formula, method, remark, vibrational thermal conductivity at 300 K [W/(m K)]
amorphous Fe65P18Sc11C6, r²SCAN, a learned potential made the glass; this method failed its lab check, 0.74